First-principles data

Q: What does SCAN give for Ti2CuAl8 in P4/mmm?
A: The D(E) averaged from about 0.4 eV below to about 0.4 eV above EF is 0.471 states/eV per atom.

Q: What does DFT (LDA) give for rhombohedral silver gold sulfide Ag3AuS2 in No. 166 (remark: doubtful: it includes the strain energy of another functional's geometry)?
A: The formation energy per atom is 0.1 eV atom⁻¹.

Q: What does PET-OMAD-S (machine-learned potential) give for B3NP2 in Imm2 (+2.4% uniaxial strain along [001])?
A: The volume is 10 Å3/atom.

Task: estimate the DFT (LDA) result for tetragonal indium phosphate in No. 141.
Answer: C33 420.1 GPa, C44 74.56 GPa, Poisson's ratio from the Hill-averaged bulk and shear moduli 0.329, longitudinal wave velocity of the polycrystalline aggregate 6.959 km s⁻¹, aggregate shear-wave velocity VS 3.514 km s⁻¹ and θD from elastic constants 532.1 K